DFT results

amorphous SiO2 surface with an OH density of 4.1 nm⁻², reaction O-H* + O-Hf(OH)3* → (O)2Hf(OH)2* + H2O (condensation; following O-H* + HfCl4 → O-HfCl3* + HCl and then O-HfCl3* + H2O → O-HfCl2(OH)* + HCl and then O-HfCl2(OH)* + H2O → O-HfCl(OH)2* + HCl and then O-HfCl(OH)2* + H2O → O-Hf(OH)3* + HCl; the grafted Hf is bonded to one O and one OH of the surface), 1.45 nm² surface cell by HSE06-D3(BJ)//r²SCAN+rVV10 (remark: not checked against measurements; may be largely strain; one patch of a glass that a learned potential made) -> activation barrier 0.48 eV, reverse barrier (from the adsorbed products) 0.46 eV, overall barrier (largest rise from any state to a later one, desorption included) 0.48 eV